Calculated properties

Compound  Symmetry  System  Functional  Remark  EA [eV]
Rb2HgGeSe4  #82  (100) surface plane, 11.6 Å thick layer  DFT-PBEsol  -  3.93
2H-BaNiO3  #194  (11-20) surface plane, 11.2 Å thick layer  optB88-vdW  -  3.91
Sr2In2O5  -  (100) film, about 14 Å thick (on the ordered crystal's own axes)  HISS  -  1.76
Sr3GeO  Pnma  (100) surface, 14.2 Å film  HISS+SOC  -  1.58
CdZn2SeTe2  I-4m2  (100) surface, 4.3 Å film  HSEsol  -  3.23
InGaAsSb  #17  (110) surface plane, 17.3 Å thick layer  PBEsol+D3(BJ)  -  4.13
Ba2CdB2O6  #12  (100) surface plane, 4.2 Å thick layer  DFT-PBEsol  -  1.68
CdPo  #216  (110) surface plane, 14.2 Å thick layer  DFT-HSE06  -  4.22
AgGaTe2  #160  (11-20) surface plane, 11.1 Å thick layer  rMS-RPBEl  -  4.40
WMo2S3Te3  #8  nanosheet, number of layers: 1  optPBE-vdW  doubtful  4.92
HfAs  Cmcm  (001) surface, 4.4 Å film  HISS  doubtful  3.91
Y3As2Bi  #164  (10-10) surface plane, 7.2 Å thick layer  DFT-HSE06  doubtful: this k-mesh is coarse for a metal  3.55